Simulation summary

Calculations on the Ge_Al–B_Al pair in 2H-AlN (charge 0, spin 1/2, about C1 symmetry, nucleus: N with 3 Al at 1.85 to 1.89 Å and 1 Ge at 2.03 Å, 2.03 Å from the atom with the most spin) with PBEsol on HSE06 geometries (remark: this charge is never the stable one) yield an a_iso(¹⁴N) of 76.9 MHz, a nitrogen-14 anisotropic hyperfine parameter (A∥ − a)/2 of 6.89 MHz, a ¹⁴N quadrupole coupling constant e²qQ/h of 1.49 MHz and a Voronoi spin population of the atom of 0.163 electrons.